Computed values

diamond cubic silicon, Se–N defect pair (Se_Si–N_i), charge +1, Cs symmetry, local vibrational mode: the highest of 3 / r²SCAN / harmonic wavenumber: 1042 cm-1 / harmonic wavenumber (64-site cell, one k-point): 1046 cm-1 / harmonic wavenumber (¹⁵N in place of ¹⁴N at the defect's N): 1013 cm-1